Calculated properties

We ran PBE on the (110) surface of Ta2NbRu3 (P4/mmm) (4.3 Å film) and found that its E_surf is 2.28 J/m².

When an Al atom occupying a Ge lattice site (site 1 of 3) in ordered Ge0.375Si0.625 (P1, triclinic) (1 of 12 replaced) is calculated with PBE, the lattice parameter a is 3.954 angstrom, the lattice parameter b is 6.836 angstrom, the cell length c is 6.822 angstrom, the mean distance between the dopant and its 4 nearest neighbours is 2.451 angstrom and the volume change per atom is 0.371 %.